Computed values

Q: What does DFT (LDA) give for neutral Ir on the Ru site in Ir<sub>6</sub>RuV (P4/mmm, tetragonal) (32-atom cell, from the pure elements) (remark: doubtful: it includes the strain energy of another functional's geometry)?
A: The defect formation energy is 0.07 eV.

Q: What does MEAM (force field) give for MnFe3 (P4/mmm)?
A: The volume per atom is 11.8 Å³ per atom.

Task: estimate the HISS result for an atomically thin sheet of MnCrSe<sub>4</sub> (P2/m, monoclinic) (1 layer).
Answer: computed bandgap energy 0.00 eV

Q: What does DFT-PBEsol give for ZnPdRhY (F-43m, cubic) (remark: without LO-TO splitting)?
A: The ω<sub>max</sub>(Γ) is 194 cm^-1.